PET-OMat-S (machine-learned potential) run on CoNiGeSi [Pmm2] (remark: doubtful: it relaxed to a cell whose proportions differ from the given one's by over 8%) finished: formation enthalpy = -0.28 eV/atom
LDA run on Bi3SbS3Te3 [Cm] (remark: doubtful: it includes the strain energy of another functional's geometry) finished: formation enthalpy = -0.25 eV/atom
MACE-MPA-0 (machine-learned potential) run on YLuS3 [R32, no. 155] finished: formation enthalpy = -2.07 eV/atom
PBEsol run on ordered CoGe0.5Si0.5 [P21, no. 4] finished: formation enthalpy = -0.50 eV/atom
PBE+rVV10L run on InAlSbBi [R3m] (remark: doubtful: it includes the strain energy of another functional's geometry) finished: formation enthalpy = 0.01 eV/atom
MACE-MPA-0 (machine-learned potential) run on molybdenum mononitride [P63/mmc, no. 194] finished: formation enthalpy = -0.40 eV/atom; vs experimental value: MoN (phase not stated): formation enthalpy = -17 kcal/mol
MACE-MPA-0 (machine-learned potential) run on Y2SiGeO7 [Cm, no. 8] finished: formation enthalpy = -3.08 eV/atom
PBEsol run on weberite Na2NiGaF7 (remark: not the ground state) finished: formation enthalpy = -2.45 eV/atom
PBEsol+D3 run on AlB3Sb2As2 [Cmm2, no. 35] (remark: doubtful: it includes the strain energy of another functional's geometry) finished: formation enthalpy = 0.29 eV/atom
r2SCAN+D4 run on ordered Sb2S1.5Se0.5Te [Pm, no. 6] (remark: doubtful: it includes the strain energy of another functional's geometry) finished: formation enthalpy = -0.20 eV/atom
r²SCAN run on Nb4As3N [C2] finished: formation enthalpy = -0.62 eV/atom
PET-OMat-S (machine-learned potential) run on TiTaRu2Al2 [Pmm2, no. 25] finished: formation enthalpy = -0.44 eV/atom
PBE run on ordered K0.5Rb1.5Pd3Te4 [C2, no. 5] finished: formation enthalpy = -0.64 eV/atom
r²SCAN run on zinc-blende niobium(III) nitride [F-43m, no. 216] finished: formation enthalpy = -0.86 eV/atom; vs experimental value: NbN (phase not stated): formation enthalpy = -236.4 kJ/mol (298.15 K)
r²SCAN run on ordered Ge0.5Si0.5O2 [C2, no. 5] finished: formation enthalpy = -2.37 eV/atom
r2SCAN+SOC run on HfZrN [Pmn21, no. 31] (remark: doubtful: it includes the strain energy of another functional's geometry) finished: formation enthalpy = -1.37 eV/atom